First-principles data

Q: What does PET-MAD give for YPtP [P$\bar{6}$m2, hexagonal] (temperature: 1600)?
A: The thermal expansion anisotropy (α$_{max}$ − α$_{min}$ along the cell axes) from 300 K to 1600 K in MD with a universal potential is 2.0 ×10⁻⁶ K⁻¹.